We ran RPBE on orthorhombic Ni2Si (remark: not checked against measurements) and found that its squared Drude plasma energy (along a) is 17.7 eV², its squared Drude plasma energy (along b) is 17.9 eV² and its squared Drude plasma energy (along c) is 15.7 eV².

When L12 TiRh3 is calculated with r²SCAN (remark: not checked against measurements), the squared Drude plasma energy is 38.3 eV².

When orthorhombic Cu3Ge (axes labelled so that a is shorter than b) is calculated with RPBE (remark: not checked against measurements), the squared Drude plasma energy (along a) is 52.2 eV², the squared Drude plasma energy (along b) is 42.7 eV² and the squared Drude plasma energy (along c) is 35.1 eV².

We ran r²SCAN+SOC on hcp Ru [P63/mmc] (remark: not checked against measurements) and found that its squared Drude plasma energy (along a) is 72.6 eV² and its squared Drude plasma energy (along c) is 91.7 eV².

We ran r²SCAN on L11 PtCu (remark: not checked against measurements) and found that its squared Drude plasma energy (along a) is 64.2 eV² and its squared Drude plasma energy (along c) is 25.9 eV².

When L12 ScIr3 [Pm-3m] is calculated with r²SCAN (remark: not checked against measurements), the squared Drude plasma energy is 41.6 eV².

We ran r²SCAN on β-ZrSi [Cmcm] (remark: not checked against measurements) and found that its squared Drude plasma energy (along a) is 11.5 eV², its squared Drude plasma energy (along b) is 12.8 eV² and its squared Drude plasma energy (along c) is 16.0 eV².

We ran RPBE on Cu [Fm-3m] (remark: not checked against measurements) and found that its squared Drude plasma energy is 76.5 eV².